Calculated properties

| formula | symmetry | case | method | electron-phonon resistivity at 300 K [uOhm cm] | measured |
|---|---|---|---|---|---|
| Ni-Rh-Al compound NiRhAl₂ | No. 156 | constrained to the NiCuAl₂ lattice | PBEsol | 13.2 | - |
| Ti2Nb2VN5 | P3m1 | - | PBEsol | 36.1 | - |
| YZrSnC | P-6m2 | - | PBEsol | 21.1 | - |
| Ag | No. 225 | uniaxial strain ε = -1% along [110] | PBEsol | 1.6 | unstrained Ag (Fm-3m): resistivity 1.59 μΩ cm (DC) |
| Ti-Nb-Mo compound TiNb₂Mo | No. 216 | - | r2SCAN | 30.9 | - |
| Ti₅HfCN₅ | No. 156 | - | PBEsol | 19.5 | - |
| Li2AgAl | F-43m | - | PBEsol | 6.5 | - |
| ScHfB4 | Immm | - | PBEsol | 6.4 | - |
| CaF2-type NiSi₂ | - | +3.6% biaxial (111) strain at constant perpendicular cell length | r2SCAN | 12.2 | unstrained NiSi2 (Fm-3m): resistivity 50 μΩ cm (approximate) |
| TaZrSi (tantalum zirconium silicide) | No. 69 | - | r2SCAN | 26.9 | - |
| RuSi (ruthenium silicide) | No. 14 | - | PBEsol | 42.7 | - |
| Nb-Ru-Cu compound NbRuCu₄ | No. 216 | - | PBEsol | 23.3 | - |